Task: estimate the DD-r2SCANH result for SnGeSiO6 (P312) (-4.5% biaxial strain in the (0001) plane).
Answer: calculated energy band gap 6.51 eV

Task: estimate the HSE06 result for zircon-type LuPO4 (I41/amd).
Answer: calculated energy band gap 8.03 eV
Experimentally, LuPO4 (I41/amd) has a band gap of 8.3 eV.